Simulation summary

Compound  System  Theory  Remark  Energy relative to AbbA BccB stacking [meV per unit cell]  Interlayer spacing between the facing atomic planes [Å]
a parallel bilayer of InSe midway between AbbA BccB and AbbA CaaC stacking  at -4% biaxial strain, sites lettered from the bottom, anions in capitals  optB86b-vdW  not checked against measurements; sensitive to the choice of valence shells  15.32  3.205